Calculated properties

| crystal | symmetry | case | functional | work function φ [eV] |
|---|---|---|---|---|
| Mg$_{5}$Tl$_{2}$Ga | I4/mcm, No. 140 | (211) face | r²SCAN | 3.70 |